Simulation summary

Within derived from Eliashberg theory (on r2SCAN's linear response, with PBEsol's spin-orbit correction), Sc3Ru4Sn in Im-3m (spin-orbit: if heavy) is found to have a depairing current density Jd of the defect-free crystal of 0.00 MA/cm².